## Mg2FePtO6 in R3, temp. 300 K
r²SCAN+U results
frequency at 50% cumulative lattice thermal conductivity for 100 nm grains: 90 1/cm
frequency at 90% cumulative lattice thermal conductivity for 100 nm grains: 220 1/cm

## CuAu-I-type platinum manganese
r²SCAN results
mean Mn on-site force constant: 134 N/m
mean Pt on-site force constant: 165 N/m

## SrMn2AsP in I4mm, temp. 300 K
r²SCAN results
lattice thermal conductivity κ_L in the a direction: 4.7 W m-1 K-1
lattice contribution to the b-axis thermal conductivity: 4.7 W m-1 K-1
lattice thermal conductivity along the c axis: 2.0 W m-1 K-1

## HfSnO4 in I41md, temp. 300 K
r²SCAN results
frequency at which the normalised accumulated lattice thermal conductivity reaches 50%: 71 1/cm
frequency at which the normalised accumulated lattice thermal conductivity reaches 90%: 205 1/cm

## thenardite (sodium sulfate), conduction-band electrons
r²SCAN + spin-orbit coupling results
300 K Seebeck coefficient when doped to 1e+18 carriers per cubic centimeter: -411 μV K⁻¹
300 K Seebeck coefficient when doped to 1e+19 carriers per cubic centimeter: -220 μV K⁻¹
300 K Seebeck coefficient when doped to 1e+20 carriers per cubic centimeter: -72 μV K⁻¹

## dihafnium sulfide in P-3m1
r²SCAN results
electron-phonon coupling strength: 0.21
proportion of the total e-ph coupling strength λ carried by the three lowest-lying branches: 42 %
superconducting T_c: 0.00 K
anisotropic T_c: 0.00 K
Sommerfeld constant γ including the electron-phonon factor (1 + λ): 2.0 mJ/(K² mol of formula units)
density of states at the Fermi level for both spins: 0.23 per eV per atom

## Be2TeS in I-42d, at 300 K
r²SCAN results
Λ_median of heat-carrying phonons: 360 nm
median phonon group velocity (heat-carrying modes): 3.2 km/s
median phonon scattering time for heat-carrying modes: 110 ps

## Cd2SnGeAs4 in I-4
HSE06 + spin-orbit coupling results
ratio of a-axis electrical conductivity to relaxation time at room temperature without doping: 0.00034 ×10¹⁸ per Ω m s
ratio of a-axis electrical conductivity to relaxation time at 600 K without doping: 0.049 ×10¹⁸ per Ω m s
ratio of a-axis electrical conductivity to relaxation time at 900 K without doping: 0.32 ×10¹⁸ per Ω m s
σ_cc/τ at zero doping and T = 300 K: 0.00044 ×10¹⁸ per Ω m s
σ_cc/τ at zero doping and T = 600 K: 0.058 ×10¹⁸ per Ω m s
σ_cc/τ at zero doping and T = 900 K: 0.37 ×10¹⁸ per Ω m s